Computed values

r²SCAN+rVV10 run on bare Pt(111), Cl atom (bonded to 3 Pt of the surface) of the adsorbed product of the step WCl5 → WCl4* + Cl*, coverage 0.94 per nm² (remark: the program warned about the relaxation's electronic state; the product may have lower forms) finished: shortest bond length Cl-Pt (to the surface) = 2.45 Å, longest bond length Cl-Pt (to the surface) = 2.49 Å, height above the adsorbate-free surface's top heavy atom = 1.8 Å